Calculations on Au on Si's site next to In on Si's site in diamond cubic Si in Fd-3m (charge +1, spin 1/2, about Cs symmetry, nucleus: Si with 4 Si at 2.33 to 2.36 Å, 6.19 Å from the atom with the most spin, mean of 2 alike) with hybrid DFT (HSE06) (remark: the isotropic part lacks core polarization) yield a ²⁹Si isotropic hyperfine coupling constant of -6.02 MHz and an anisotropic HF interaction constant b for ²⁹Si (defined by A∥ = a + 2b) of -3.90 MHz. With RPBE//rev-vdW-DF2, we obtain for the surface reaction Ti(CH3)Cl3* + SiCl3* → Ti(CH3)Cl2* + SiCl4* on an Si/Ti-terminated (131) slab of the C54 polymorph of TiSi2 (axes a < b < c) (remark: the saddle has no imaginary mode on a rigid slab) a ΔE‡ from the separately adsorbed reactants of 1.66 eV. Calculations on a shorted metal-ferroelectric-metal structure of Pca2_1 Hf0.5Zr0.5O2(001) with W(110) as top and bottom electrodes (N = 8 cation planes, ordered solid solution, bcc W coherently strained to the film, abrupt single-domain slab, polarization measured from cubic Fm-3m fluorite, P along bottom→top, one H atom inserted between cation planes 2 and 3 from the bottom, one H per 79 Å² in-plane, neutral cell, planes indexed from the interface the polarization points away from) with r²SCAN+rVV10 (remark: not checked against measurements) yield a defect-induced band shift in cation layer 7 with respect to the Fermi level of -0.08 eV and a defect-induced band shift in cation layer 8 with respect to the Fermi level of 0.00 eV. Calculations on interstitial H in amorphous In2O3 (in cells of 150 atoms) (150-atom sample no. 6, Fermi level at the conduction band minimum, against ½H2) with DD-PBE0 (remark: a learned potential made the glass; not checked against measurements) yield a formation energy at the most stable site in charge state +1 of -1.56 eV, a formation energy of the charge -1 defect at its most stable site, with only hydrides counted in the -1 state of 0.68 eV and a formation energy of the charge -1 defect at its most stable site as an OH group with two electrons trapped alongside of -0.13 eV. Calculations on substitutional gold in cubic C in Fd-3m, no. 227 (total magnetic moment 3 μB for q = 0 and 2 μB for q = -1) with HISS (remark: such values missed their lab check) yield a vertical emission energy for radiative electron capture at charge state 0 of 1.99 eV, a Franck-Condon photoionization energy for electron release from charge -1 of 2.38 eV, a vertical transition energy for radiative hole capture, initial charge state -1 of 3.64 eV and a vertical valence-band-to-defect transition energy, initial charge 0 of 4.03 eV. Calculations on an O atom (of a hydroxyl; neighbours In at 2.10 Å (which has 6 O), In at 2.14 Å (5 O); H at 0.995 Å; 1.0 Å from the defect) at interstitial H (charge +1; as a hydroxyl; nearest metals Zn at 2.6 Å, In at 2.6 Å, Ga at 2.6 Å, In at 2.7 Å and Zn at 2.8 Å) in InGaZnO4 with an amorphous structure (1 eV line broadening, absolute energy scale set by the measured peak of ZnO) with LAK with a full core hole on r²SCAN geometries (remark: not checked against measurements; a learned potential made the glass; includes a lasting rearrangement of the glass) yield an O K-edge XAS peak cross-section (1st of 3 peaks) of 0.75 Mb, a X-ray absorption cross-section σ at the 2nd of 3 O K-edge peaks of 1.39 Mb and an O K-edge NEXAFS cross section at the 3rd of 3 maxima of 0.41 Mb. Calculations on vacancy-mediated tin diffusion in cubic RuSi in Pm-3m, no. 221 (starting pair Sn_Ru–V_Ru, lowest pair with Sn at Si's site, elemental or spontaneous-vacancy rich limits, no competing compounds) with RPBE on r²SCAN geometries (remark: the same calculation in r2SCAN missed its lab check; may not be converged with the cell's size; an upper bound; diffusion in real samples may be far faster) yield an E_a for diffusion, equilibrium c_v, Ru-rich of 3.66 eV and an E_a for diffusion, equilibrium c_v, Si-rich of 3.19 eV. With rev-vdW-DF2, we obtain for the reaction Ru(dmbd)(CO)3* + O* → Ru(CH3C(CH2)C(CH2)CH2)(CO)3* + OH* on Ru(10-15) (dmbd: 2,3-dimethylbutadiene) a C-H bond length in the transition state (breaking bond) of 1.48 Å, a H-O separation at the saddle point for the nascent bond of 1.26 Å, a magnitude of the imaginary frequency at the transition state in the rigid-slab approximation of 1644 1/cm and a ZPE correction to the forward barrier of -0.19 eV. With hybrid DFT (HSE06), we obtain for interstitial In atom in the vicinity of the a-HfO2/a-InGaZn4O7 interface (6.0 Å into the amorphous HfO2 from interface 1, bonded to 6 O at charge +3, bonded to 1 Hf + 3 O at charge +1) (remark: one site in one model) a net magnetic moment (spin only) in charge state +2 of 1 Bohr magnetons, a shortest bond length of the In atom, to O, charge state +2 of 2.130 Å, an IAO charge on the indium atom (q = +2) of 0.77 e and a largest atomic Hirshfeld spin population, on In, charge state +2 of 0.35 Bohr magnetons. With harmonic transition-state theory on r²SCAN+rVV10//rev-vdW-DF2, we obtain for the reaction TiCp2* + H* → Ti(Cp)* + CpH* on Si-terminated TiSi(210) (axes b < c < a) (remark: the same calculation in rev-vdW-DF2 missed its lab check on barriers; the surface itself rearranges; the path may rise further; a lower minimum lies just before the saddle; only an estimate, as no saddle converged) a log10 of the forward rate coefficient in s⁻¹ per surface site at 200 °C, for unit coverages of the reactants of -5.6, a log10 of the forward rate coefficient in s⁻¹ per surface site at 300 °C, for unit coverages of the reactants of -2.4 and a log10 of the forward rate coefficient in s⁻¹ per surface site at 400 °C, for unit coverages of the reactants of -0.1. Calculations on the recoil ejection of Ir from the surface of clean Ir(111) surface (kick 25° from the outward normal at a random open azimuth to the outermost Ir atom with 9 Ir-Ir bonds to the surface, 0.76 nm² cell at 0 K, single trajectory after a 12.25 eV recoil) with r²SCAN molecular dynamics yield an attractive force drawing Ir back to the surface after 18.33 fs of 2.11 eV/Å, an attractive force drawing Ir back to the surface after 34.98 fs of 1.84 eV/Å, an attractive force drawing Ir back to the surface after 52.63 fs of 2.69 eV/Å, an attractive force drawing Ir back to the surface after 71.57 fs of 3.43 eV/Å, an attractive force drawing Ir back to the surface after 95.93 fs of 3.25 eV/Å and an attractive force drawing Ir back to the surface after 123.13 fs of 2.78 eV/Å. With r²SCAN+rVV10, we obtain for the ligand transfer F* + Sn(CH3)4 → CH3* + SnF(CH3)3, which hands CH3 to a top Si atom (originally bonded to 3 O and 1 F) on α-cristobalite SiO2(101) with 4.9 F per nm² (1.63 nm² cell) a q_TS(Si) of the reacting atom (Bader) of 3.32 e, a q_TS(F) of the reacting atom (Bader) of -0.89 e, a q_TS(Sn) of the reacting atom (Bader) of 1.75 e and a q_TS(C) of the reacting atom (Bader) of -0.72 e. With harmonic transition-state theory on r²SCAN+rVV10//rev-vdW-DF2, we obtain for SiH3Cl(ads) → SiH2Cl(ads) + H(ads) on Si-terminated CoSi2(111), CO-precovered at 3.6 nm⁻² (supercell area of 1.12 nm²) (remark: the same calculation in rev-vdW-DF2 missed its lab check on clean surfaces' barriers; DFT didn't follow the whole path) a decadic logarithm of the forward rate coefficient in s⁻¹ at 200 °C of 4.2, a decadic logarithm of the forward rate coefficient in s⁻¹ at 300 °C of 5.5, a decadic logarithm of the forward rate coefficient in s⁻¹ at 400 °C of 6.5, a log10 of the backward rate constant in site⁻¹ s⁻¹ at 300 °C and unit coverages of 1.4 and a log10 γ (reaction probability per gas-phase collision with the surface, no blocking by the layer, 300 °C) of -6.5. With hybrid DFT (HSE06), we obtain for substitutional silicon on the lanthanum site adjacent to an oxygen self-interstitial in A-type La2O3 (charge 0, spin 1/2, about C1 symmetry, nucleus: La with 7 O at 2.37 to 2.72 Å, 2.49 Å from the atom with the most spin) (remark: this charge is never the stable one) a net unpaired spin inside the atomic Voronoi polyhedron of 0.018 electrons, a s contribution to the site's PAW-sphere spin magnetisation of 0.002 electrons, a net p-electron spin within the atom's projector augmented-wave sphere of 0.011 electrons, a d-orbital spin population in the atom's PAW sphere of 0.002 electrons and a f-electron spin density integrated over the atomic PAW sphere of 0.002 electrons. Calculations on substitutional yttrium on the hafnium site adjacent to an interstitial hydrogen atom in zircon-type HfSiO4 (charge -1, spin 1/2, about C1 symmetry, nucleus: Y with 8 O at 2.22 to 2.41 Å and 1 H at 2.71 Å, part of the defect, 2.71 Å from the atom with the most spin) with DD-PBE0 on HSE06 geometries (remark: this charge is never the stable one; the isotropic part lacks core polarization) yield an A_iso(⁸⁹Y) of 2.66 MHz and a ⁸⁹Y dipolar hyperfine coupling constant T (A∥ = A_iso + 2T) of 0.03 MHz. With ωB97M-V/SMD//B3LYP-D4, we obtain for the third transition state in the aqueous cleavage of the Si-B bond of SiF3-BH3⁻ (a cluster model of boron-doped silicon) by HF (3 further explicit waters, etchant at 1 mol/L, associative path; at this point: Si-B breaks) a WBI(Si–B_leaving) of 0.19, a charge of the central Si in Knizia's intrinsic atomic orbital scheme of 2.05 e and a partial charge on the leaving boron from intrinsic atomic orbital analysis of -0.34 e. With hybrid DFT (HSE06), we obtain for substitutional scandium on the yttrium site adjacent to a missing yttrium atom in C-type Y2O3 (at the energy minimum of the migration path) (remark: a rival form or path lies close; not checked against measurements) a lowest principal value of the force dipole tensor at defect charge q = -3, Fermi level at the top of the valence band (positive when it dilates the crystal) of 1.6 eV, an intermediate principal double-force moment of the defect (elastic dipole, positive = expansive), charge -3, Fermi level at the top of the valence band of 3.5 eV and an elastic dipole tensor, max. principal value (q = -3, E_F at VBM, > 0 for expansion) of 12.8 eV. With PBEsol on r²SCAN geometries, we obtain for Ca on Os's site in Os in P63/mmc (remark: not checked against measurements) a solution energy of Ca relative to bulk Ca of 3.32 eV. Calculations on In on Hf's site near the interface of amorphous HfO2 on amorphous In3GaZn2O8 (2.1 Å into the amorphous HfO2 from interface 2, at a site bonded to 7 O) with HISS (remark: one site in one model; involves a charge at which the stack's own anions bond to each other; the same calculation in HSE06 missed its lab check) yield an effective correlation energy U (negative for negative-U behavior), charge state 0 of -1.21 eV. Calculations on substitutional scandium on the gallium site adjacent to substitutional silicon on the gallium site in GaN (in the q = +1 charge state) with DFT (r2SCAN) (remark: such values missed their lab check, which had only other elements) yield an initial-state chemical shift of the gallium 2p binding energy for one atom 2.7 Å from the centre of the defect, referenced to the perfect lattice of 0.53 eV, an initial-state Ga 2p core-level binding-energy shift relative to the perfect crystal, averaged over 3 atoms 2.8 Å from the defect center of 0.53 eV, an initial-state chemical shift of the gallium 2p binding energy for one atom 3.5 Å from the centre of the defect, referenced to the perfect lattice of 0.51 eV, an initial-state chemical shift of the gallium 2p binding energy for one atom 3.6 Å from the centre of the defect, referenced to the perfect lattice of 0.31 eV, an initial-state Ga 2p core-level binding-energy shift relative to the perfect crystal, averaged over 4 atoms 4.2 Å from the defect center of 0.50 eV and an initial-state chemical shift of the gallium 2p binding energy for one atom 4.8 Å from the centre of the defect, referenced to the perfect lattice of 0.45 eV. With hybrid DFT (HSE06), we obtain for substitutional carbon on the phosphorus site adjacent to antisite phosphorus on the indium sublattice in InP (charge 0, spin 1/2, about Cs symmetry, nucleus: In with 4 P at 2.56 to 2.58 Å, 2.58 Å from the atom with the most spin) (remark: the isotropic part lacks core polarization) a ¹¹⁵In isotropic hyperfine constant of 234 MHz and a ¹¹⁵In anisotropic HF coupling A_aniso (A∥ = A_iso + 2A_aniso) of 13.3 MHz. With r²SCAN on HSE06 geometries, we obtain for substitutional niobium on the zirconium site adjacent to substitutional silicon on the zirconium site in monoclinic ZrO2 (charge -1, spin 1, about C1 symmetry, nucleus: O with 1 Si at 1.69 Å, 1 Zr at 2.16 Å and 1 Nb at 2.26 Å, 2.26 Å from the atom with the most spin) an e²qQ/h for ¹⁷O of -3.87 MHz and a net unpaired spin inside the atomic Voronoi polyhedron of 0.059 electrons. Calculations on the TaN/Al0.67Sc0.33N/TaN stack in short circuit ((0001)-oriented wurtzite film, Ta-terminated (111) electrodes) (8 cation planes thick, ordered alloy with zigzag chains of the rarer cation, rock-salt TaN strained to fit the film, abrupt single-domain model, polarized from bottom to top, with one N moved from the film's outermost layer into the electrode at the bottom interface, one per 55 Å², neutral cell) with LDA on r²SCAN+rVV10 geometries (remark: not checked against measurements; the electrode is strained by up to 5.4%; an electrode reconstructed) yield a net energy of relocating that N atom into the electrode of 0.92 eV. Calculations on the reaction Hf(OCH3)2* + F* + Si(CH3)3(OCH3)(g) → Hf(OCH3)3* + SiF(CH3)3(g) at a top Hf atom (originally bonded to 6 F; already out on the surface, 6.3 Å from its lattice site) on fluorinated monoclinic HfO2(-111), with 18.3 F per nm² (in a rebuilt form of the surface, 1.31 nm² cell) with ωB97M-V//r²SCAN+rVV10 (remark: not checked against measurements; includes a rearrangement of the surface; the surface has many rebuilt forms, and lower ones may exist; the surface is metastable, as it has a lower form) yield a ΔE_uptake of the ligand of -0.35 eV. Calculations on SiH2Cl2 on Pt(111) bearing a (2×2) quarter layer of O at fcc sites (molecularly adsorbed at 0.94 per nm²) with rev-vdW-DF2 (remark: not checked against measurements; at best metastable, as a reacted form is lower in r2SCAN+rVV10) yield an adsorption energy, defined as E(adsorbate/surface) − E(surface) − E(free adsorbate) of -0.59 eV. Calculations on the Ge wet-etch step modeled by Ge-Ge cleavage of the GeH2(GeH3)-GeH3 cluster with F⁻(aq) (1 extra explicit H2O, 1 M etchant, direct path, no adduct) with LC-ωPBE-D3(BJ)/SMD//B3LYP-D4 (remark: this method missed its lab check; no saddle was found, so a constrained structure stands in for it; in ωB97M-V/SMD it lies below a neighboring minimum, so is no barrier from that side; with so few waters the separated reactants lie too high, so the etchant seems too reactive) yield a relative Gibbs free energy of TS1 (Ge-F bond making, Ge-Ge bond breaking, 25 °C, separated reactants = 0) of 116.2 kJ/mol. With hybrid DFT (HSE06), we obtain for a near-interface carbon interstitial in Al2O3/4H-SiC(0001) (4.4 Å into the 4H-SiC from interface 1, the Si face, (0001), of 4H-SiC against Al2O3, bonded to 1 C + 2 Si at charge +2, bonded to 1 C + 3 Si at charge -2) (remark: one site in one model; this method missed its lab check) a vertical +2 → +1 trap level referenced to the VBM of 4H-SiC of 1.54 eV, a reorganisation energy released in charge state +1 after vertical charge transition from +2 of 0.61 eV, a vertical +1 → +2 trap level referenced to the VBM of 4H-SiC of 0.34 eV, a reorganisation energy released in charge state +2 after vertical charge transition from +1 of 0.59 eV and a ΔQ (+2/+1) of 1.4 amu^½ Å. With transition-state theory on RPBE with r²SCAN+rVV10's prefactor, we obtain for an isolated Mg adatom at a close-packed step edge of Al(100) (remark: the same calculation in r2SCAN+rVV10 missed its lab check on barriers) a jump rate per path parallel to the step at its foot, 25 °C of 3.2e+09 s⁻¹, a jump rate per path parallel to the step at its foot, 100 °C of 1.4e+10 s⁻¹, a jump rate per path parallel to the step at its foot, 250 °C of 7.2e+10 s⁻¹ and a jump rate per path parallel to the step at its foot, 400 °C of 1.8e+11 s⁻¹. Calculations on Zn on Ga's site next to interstitial Li in beta-Ga2O3 in C2/m (charge +2, spin 1, on the Ga site with 4 O at a mean 1.84 Å, about Cs symmetry, nucleus: Ga with 4 O at 1.82 to 1.89 Å, 1.89 Å from the atom with the most spin, mean of 2 alike) with r²SCAN on HSE06 geometries (remark: the isotropic part lacks core polarization; in a test radical the isotropic part was over 25% off the all-electron value) yield a ⁶⁹Ga isotropic hyperfine coupling of -39.0 MHz and a Ga-69 dipolar hyperfine constant A_dip (A∥ = A_iso + 2A_dip) of 0.50 MHz. Calculations on the reaction Cd(NMe2)* + F* + HNMe2(g) → Cd(NMe2)2* + HF(g) at a top Cd atom (originally bonded to 7 F) on (111) facet of CdF2 (1.50 nm² supercell) with HSE06-D3(BJ)//r²SCAN+rVV10 (remark: not checked against measurements; a state may be metastable) yield a ΔE_uptake of the ligand of 1.04 eV. Calculations on the aqueous cleavage of the Si-N bond of Si(OH)3-NHSi(OH)3 (a cluster model of silicon nitride) by HF2⁻ with NH4⁺ (3 further explicit waters, etchant at 1 mol/L, its parts already together, associative path) with r²SCAN-D4/SMD//B3LYP-D4 (remark: this method missed its lab check; the change with temperature is unreliable; ωB97M-V's Si-N barriers are far below those from measured etch rates) yield a log10 of the Eyring rate constant per bond (s⁻¹) at 80 °C and 1 M preassociated etchant of 5.3. Calculations on solid Mn(C4H11NO)(acac)2 (C4H11NO has SMILES CN(C)CCO) (molecular crystal, space group P-1, Z = 2 in the primitive cell) with r²SCAN+rVV10//rev-vdW-DF2 (remark: the same calculation in rev-vdW-DF2 missed its lab check on differences between like compounds) yield a static energy of sublimation ΔE_sub, phonons and molecular vibrations excluded of 164.0 kJ/mol and a solid-to-gas enthalpy change at 298 K of 160.4 kJ/mol.